First-principles data

Within r2SCAN+U, Mg2VO4 (magnesium vanadium oxide) (space group P4122, tetragonal) (element: Li) is found to have a max. Li insertion strain (fully filled) of 0.4 %, a mean potential for lithium intercalation of 2.31 V and a Li intercalation capacity of 157 mAh/g.